DFT results

## amorphous InGaZnO₄ with a low mass density of 4.75 g cm⁻³, Ga atom (bonded to 4 O at 1.78 to 1.97 Å), pristine structure from quench run 1
r2SCAN with semicore states results
remark: such values missed their lab check; a learned potential made the glass
⁷¹Ga quadrupole coupling constant (C_Q): 29.8 MHz